DFT results

Ni8LiCu3 (P-3m1)
functional: PET-OMat-S (machine-learned potential)
Debye temperature (elastic): 450.3 K

SrCu3Zn2 (P6/mmm)
functional: r2SCAN
resistivity ρ at 300 K: 8.6 μΩ·cm